SrPt2Sb2 (space group P4/nmm) | r²SCAN | volume 23.4 Å³ per atom
AlGa2AsSe3 (space group Cm, no. 8) | r2SCAN+rVV10 | density 4.71 g/cm³ | energy above competing phases 28 meV/atom | cohesive energy 3.70 eV/atom
La3C2N2 (space group C2/m, no. 12), (10-1)-oriented surface | r2SCAN+rVV10 | work function 2.41 eV
La3O4I (space group P4/mmm, no. 123) | r2SCAN+rVV10 | net moment 0.00 μB per atom
ZrWTc2 (space group Fm-3m), (100) surface | r2SCAN+rVV10 | surface energy 3.42 J/m²
Cu3CsO2 (space group P-3m1, no. 164) | r2SCAN+rVV10 | calculated band gap 1.74 eV
MgLa2O4 (space group I4/mmm, no. 139) | r²SCAN | volume 13.6 Å³ per atom
Li2TeO4 (space group P2/c) | r²SCAN | energy of formation -1.62 eV per atom
HgRb2O2 (space group I4/mmm, no. 139) | r²SCAN | density 5.50 g/cm³ | energy above competing phases -248 meV/atom | cohesive energy 2.68 eV/atom
MgNiGa2 (space group Cmcm) | r²SCAN | volume 15.2 Å³ per atom
SrBr2 (space group Pbca) | an estimate of Eu²⁺'s light (r2SCAN+U ΔSCF and a learned potential's force constants) | estimated Stokes shift of Eu²⁺ 0.14 eV | estimated width of Eu²⁺'s emission band at 300 K 143 meV
fcc Cu | r²SCAN | density 9.22 g/cm³ | energy above competing phases 0 meV/atom | cohesive energy 3.89 eV/atom | states at Fermi level 0.28 per eV per atom [measured: density 8900 kg/m³, or 8.9 g/cm³ (300 K), cohesive energy 3.52 eV per atom (heat of atomisation)]